| Formula | Space group | Method | Hole effective mass m_h* harmonically averaged over directions [mₑ] |
|---|---|---|---|
| tetragonal ScInN₂ | P-4m2 | SCAN | 1.116 |
| TaNbO5 | Pmm2 | DFT (PBE) | 2.094 |